Computed values

When Cu3InO3 in P2/c, no. 13 is calculated with r2SCAN+rVV10, the E_form is -0.95 eV atom⁻¹.
We ran HSE06 on Y2Mn2O5 in Pnnm and found that its E_form is -2.88 eV atom⁻¹.
We ran r2SCAN on CrMn2Pd in P4/mmm, no. 123 and found that its E_form is -0.24 eV atom⁻¹.
When Sr2Mo2O5 in Cmmm is calculated with r2SCAN, the E_form is -2.36 eV atom⁻¹.